DFT results

With DFT-r2SCAN, we obtain for interstitial O near the SiO2/Si(110) interface (bonded to 2 Si (charge 0) or 2 Si (charge -2), 1.7 Å into Si from interface 1) (remark: one site in one model; shallow levels aren't counted; the defect moves or rebonds away from this site) a charge state stable for all Fermi levels in the Si band gap of 0.00 e.
Calculations on Zr on Si's site near the interface of Hf0.5Zr0.5O2/SiO2 on Si(001) (0.6 Å into amorphous Hf0.5Zr0.5O2 from interface 3 (the second SiO2/Hf0.5Zr0.5O2 interface), site bonded to 4 O) with TASK (remark: one site in one model; shallow levels aren't counted) yield a charge state stable for all Fermi levels in the Si band gap of 0.00 e.
Calculations on a Si dangling bond with two Si back bonds and one O back bond near the Si(001)/HfO2 interface after Br addition (top interface HfO2/Si(001), no. 1, 0.5 Å on the Si side) with HISS (remark: one site in one model; shallow levels aren't counted; a lower structure may be missing; the passivant also bonds to other atoms) yield a charge state stable for all Fermi levels in the Si band gap of 0.00 e.
Calculations on a Si dangling bond (backed by two Si and one O) with added OH near the interface of HfSiO4 on Si(001) (0.7 Å into the Si from interface 1, the upper (001) face of Si against HfSiO4) with DFT-HSE06 (remark: one site in one model; shallow levels aren't counted; a lower structure may be missing) yield a charge state stable for all Fermi levels in the Si band gap of 0.00 e.